With ωB97M-V//PBE0-D3(BJ), we obtain for the gas-phase reaction HfCl4(AsH3) → HfCl4 + AsH3 (remark: not checked against measurements) a BDE_298 of 27.9 kJ mol⁻¹, a Gibbs free energy of reaction at 298 K and 1 bar of -12 kJ mol⁻¹, a Gibbs free energy of reaction at 500 K and 1 bar of -40 kJ mol⁻¹ and a Gibbs free energy of reaction at 700 K and 1 bar of -68 kJ mol⁻¹. Calculations on the gas-phase reaction GaMe2(nPr) → GaMe2 + nPr with r2SCAN-D4//PBE0-D3(BJ) (remark: not checked against measurements) yield a BDE_298 of 273.3 kJ mol⁻¹. Calculations on the gas-phase reaction Zr(NMe2)3(SH) → Zr(NMe2)3 + SH with CCSD(T)//PBE0-D3(BJ) (remark: not checked against measurements) yield a BDE_298 of 400.2 kJ mol⁻¹. Calculations on the gas-phase reaction Ag(hfac)(C2Me2) → Ag(hfac) + butyne (C2Me2: 2-butyne, butyne: 2-butyne, hfac: hexafluoroacetylacetonato) with PBE0-D3(BJ) (remark: not checked against measurements) yield a BDE_298 of 118.3 kJ mol⁻¹ and a ΔS_rxn at 298 K and 1 bar of 160 J/(mol K). Calculations on the gas-phase reaction Ti(OMe)4(PMe3) → Ti(OMe)4 + PMe3 with ωB97M(2)//PBE0-D3(BJ) (remark: not checked against measurements) yield a BDE_298 of 37.7 kJ mol⁻¹. Calculations on the gas-phase reaction Ge(allyl)Me3 → GeMe3 + allyl with PBE0-D3(BJ) (remark: not checked against measurements) yield a BDE_298 of 260.0 kJ mol⁻¹ and a ΔS_rxn at 298 K and 1 bar of 166 J/(mol K). Calculations on the gas-phase reaction YEtCl2 → YCl2 + Et with r2SCAN-D4//PBE0-D3(BJ) (remark: not checked against measurements) yield a BDE_298 of 256.1 kJ mol⁻¹. With ωB97M-V//PBE0-D3(BJ), we obtain for the gas-phase reaction FeI3 → FeI2 + I (remark: unsure, as CCSD(T) disagrees) a BDE_298 of 85.8 kJ mol⁻¹, a Gibbs free energy of reaction at 298 K and 1 bar of 51 kJ mol⁻¹, a Gibbs free energy of reaction at 500 K and 1 bar of 27 kJ mol⁻¹ and a Gibbs free energy of reaction at 700 K and 1 bar of 2 kJ mol⁻¹.